When the (310) surface of rubidium tin oxide Rb₂Sn₂O₃ in I2₁3, No. 199 is calculated with r²SCAN (remark: may be polar), the surface energy σ is 0.55 J m⁻². When the scandium titanium oxide Sc₄Ti₃O₁₂ in P-1, No. 2 is calculated with r²SCAN, the K0 is 188 GPa. When BaLaTaVO6 in Pc is calculated with r2SCAN+U, the magnetic moment per atom is 0.00 μ_B/atom. We ran r2SCAN+rVV10 on the (110) surface of zinc-blende BeSe in F-43m and found that its IP is 6.22 eV.